Simulation summary

With PET-MAD-S 1.6 (machine-learned potential), we obtain for AuGaTe2 [I-42d, tetragonal] (remark: without LO-TO splitting) a highest-frequency Γ mode without LO–TO splitting of 197 1/cm.
Calculations on RhCuAl3 [I4mm, tetragonal] with MACE-MPA-0 (machine-learned potential) (remark: without LO-TO splitting) yield a highest-frequency Γ mode without LO–TO splitting of 308 1/cm.